Simulation summary

| crystal | space group | case | method | remark | electron affinity [eV] |
|---|---|---|---|---|---|
| SrGe2P2 | R-3m | 2D sheet, 2 layers | DFT (LDA) | - | 4.15 |
| magnesium boronitride | P4/mmm | (110) facet, 8.7 Å film | DFT (r2SCAN) | - | 2.92 |
| CoTeI | - | neutral Vac_I in a sheet, 36-atom cell | DFT (r2SCAN) | doubtful | 4.35 |
| AlGa2Sb3 | P63mc | (10-10) facet, 7.5 Å film | hybrid DFT (HSE06) | - | 3.84 |
| Al3InP2As2 | R3m | (11-20) facet, 8.0 Å film | DFT-PBEsol | - | 4.27 |
| RhNaRb2Cl6 | P-3m1 | (11-20) facet, 10.4 Å film | DFT (r2SCAN) | - | 4.49 |
| NaTl2CrCl6 | P-3m1 | (11-20) surface, 13.8 Å film | hybrid DFT (HSE06) | - | 3.88 |
| Sb2SSeI2 | Pm | sheet, 2 layers | PBEsol+D3(BJ) | doubtful | 4.57 |